Simulation summary

Crystal	Symmetry	Case	Method	Remark	Result
BaNi4Ga6	#187	neutral vacant Ga site (11-fold site), 33-atom simulation cell	HISS	-	density of states within about 0.4 eV of the Fermi level 0.324 states/eV per atom
La4Pt	#87	Ag at the Pt position, 1 out of 5	optB88-vdW	-	density of states within about 0.4 eV of the Fermi level 1.412 states/eV per atom
L12 TaCo3	Pm-3m	W substituting for Ta, 25% W	r2SCAN	-	density of states within about 0.4 eV of the Fermi level 0.775 states/eV per atom
BaZn5	#63	Au at the Zn position (site 2 of 3), 1 out of 20	MS-PBEl	-	density of states within about 0.4 eV of the Fermi level 0.404 states/eV per atom
ordered Hf0.5Zr0.5NbN2	#156	Bi at the Nb position (site 1 of 2), 1 out of 8	r²SCAN+SOC	-	density of states within about 0.4 eV of the Fermi level 0.253 states/eV per atom
Zr3Mo3N4	#155	-	r2SCAN	-	density of states within about 0.4 eV of the Fermi level 0.475 states/eV per atom
Mg5Zn	#155	neutral Mg-on-Zn antisite defect, 48-atom simulation cell	OFR2	doubtful	density of states within about 0.4 eV of the Fermi level 0.335 states/eV per atom
V3MnGa2C2	#156	neutral vacant Mn site, 32-atom simulation cell	r2SCAN	-	density of states within about 0.4 eV of the Fermi level 0.432 states/eV per atom; spin polarisation near the Fermi level -7.66 %; largest spin moment on one atom 2.586 μB
lanthanum platinum bismuthide	#186	neutral vacant La site, 54-atom simulation cell	PBEsol	-	density of states within about 0.4 eV of the Fermi level 0.289 states/eV per atom
Mg4Y5Zn	P4/mmm	Ca substituting for Y (site 2 of 3), 20% Ca	vdW-DF3-opt1	-	density of states within about 0.4 eV of the Fermi level 0.960 states/eV per atom
ditantalum silicide	#140	Ge at the Ta position, 1 out of 16	HSE06	-	density of states within about 0.4 eV of the Fermi level 0.422 states/eV per atom
ordered Zr1.75Ti0.25Co	#74	dopants far apart	OFR2	-	density of states within about 0.4 eV of the Fermi level 1.146 states/eV per atom
MnNi14Sn	#123	-	PBEsol	-	density of states within about 0.4 eV of the Fermi level 1.372 states/eV per atom; spin polarisation near the Fermi level -39.91 %; largest spin moment on one atom 3.186 μB
Pd2InO4	#15	Zn at the In position, 1 out of 4	PBEsol	-	density of states within about 0.4 eV of the Fermi level 0.421 states/eV per atom
NbV2S6	Cm	-	PBEsol	-	density of states within about 0.4 eV of the Fermi level 0.518 states/eV per atom; spin polarisation near the Fermi level -20.74 %; largest spin moment on one atom 1.046 μB
CaF2-type platinum dialuminide	-	As at the Pt position, 1 out of 16	SG4	-	density of states within about 0.4 eV of the Fermi level 0.363 states/eV per atom